First-principles data

According to PBEsol, beta-UCdO$_4$ has a wavenumber of the lowest-lying optical phonon at the Brillouin zone centre (negative if imaginary) of 84.30 cm-1, a relative permittivity ε$_r$ (electronic contribution, averaged over directions) of 5.409 and a long-wavelength index of refraction (isotropic average) of 2.326.

According to PET-OMat-S (machine-learned potential), Ru$_2$Ir$_9$Co [#123] has a C$_{44}$ of 243.8 GPa, a ν$_H$ of 0.226, a longitudinal wave speed c$_L$ in a polycrystal of 5.440 km s⁻¹, a transverse sound velocity v$_t$ of the polycrystalline aggregate of 3.235 km s⁻¹ and a Debye temperature derived from elastic moduli of 441.4 K.

At the r²SCAN level, Ta4Cu [I4/m] shows an electronic DOS in a window of about ±0.2 eV centered on the Fermi energy of 1.028 states/eV per atom, an arithmetic mean of the Voigt and Reuss shear moduli of 30.38 GPa, an E$_{VRH}$ of 86.61 GPa, a C$_{11}$ of 245.4 GPa, a C$_{12}$ of 167.7 GPa and a C$_{13}$ of 168.7 GPa.

At the TASK level, Au$_3$PSSe$_3$ [#8] shows a harmonic average of the effective mass of holes over crystal directions of 0.436 m₀.

At the mBEEF level, ordered Zr$_{0.5}$Ti$_{0.5}$Se$_2$ [#10] (biaxially strained by -1% in the (001) plane) (remark: doubtful: so small a gap may close between the k-points) shows a theoretical bandgap energy of 0.08 eV.

At the MVS level, YB$_6$ (yttrium hexaboride) [#221] (biaxially strained by +1% in the (110) plane) shows an electronic DOS in a window of about ±0.2 eV centered on the Fermi energy of 0.116 states/eV per atom.

At the PBEsol level, Pb$_3$Sn$_2$HgSe$_6$ [#12] shows a wavenumber of the lowest-lying optical phonon at the Brillouin zone centre (negative if imaginary) of 25.12 cm-1.

At the rMS-RPBEl level, RuCu3Ga5 [I-4m2] (at 20 GPa) shows a theoretical bandgap energy of 0.00 eV.